When LiPt3Sn2 in P-3m1 is calculated with r2SCAN, the net spin moment is 0.00 μB per atom.

We ran r2SCAN on ammonia gallane (Ga(NH3)H3) in Pmn2_1, #31 and found that its Vzz(Ga) is 15.39 10²¹ V/m², its ηQ(Ga) is 0.28, its ⁶⁹Ga nuclear quadrupole resonance frequency is 32.24 MHz and its CQ(⁶⁹Ga) is 63.65 MHz.